First-principles data

1. the reaction CHCHCHCHCCH* → CHCCHCHCHC* + H* on Cu(111): RPBE//rev-vdW-DF2 (remark: not checked against measurements) reaction energy for separately adsorbed reactants and products -0.30 eV